antimony trisulfide (C2/m), freestanding sheet, 1-layer-thick film by PBE+D3(BJ) -> cleavage energy 0.31 J m-2
IPZr (P3m1), freestanding sheet, 3-layer by PBE+D3(BJ) -> cleavage energy 0.64 J m-2